Q: What does DFT-PBEsol give for randomly distributed Ar_Al substitutional defects in cubic NiAl (Pm$\bar{3}$m) (defect-to-lattice-site ratio 2.8:100, corresponding to 6% of the aluminum positions) (remark: many defects may have changed form on relaxing)?
A: The typical distance from Ar to the nearest Ar is 4.02 Å, the typical distance from Ar to the nearest Al is 2.86 Å, the typical distance from Ar to the nearest Ni is 2.54 Å, the typical distance from Al to the nearest Al is 2.82 Å, the typical distance from Al to the nearest Ni is 2.43 Å and the typical distance from Ni to the nearest Ni is 2.76 Å.

Q: What does DFT-PBEsol give for randomly distributed Ar_Rh substitutional defects in cubic Rh (Fm$\bar{3}$m) (2.9 defects per 100 lattice sites)?
A: The typical distance from Ar to the nearest Ar is 4.08 Å, the typical distance from Ar to the nearest Rh is 2.68 Å and the typical distance from Rh to the nearest Rh is 2.64 Å.

Task: estimate the DFT-PBEsol result for randomly distributed Ar_Al substitutional defects in tetragonal CuAl$_{2}$ (I4/mcm) (defect-to-lattice-site ratio 6.2:100, corresponding to 9% of the aluminum positions) (remark: the lattice partly rebuilt itself on relaxing; a cell changed shape, which a film might not allow; not fully relaxed).
Answer: typical distance from Ar to the nearest Ar 3.03 Å, typical distance from Ar to the nearest Cu 2.86 Å, typical distance from Ar to the nearest Al 2.91 Å, typical distance from Cu to the nearest Cu 2.45 Å, typical distance from Cu to the nearest Al 2.47 Å and typical distance from Al to the nearest Al 2.71 Å